Within r²SCAN, Pd3Zn4 [No. 71] is found to have a calculated band gap of 0.00 eV.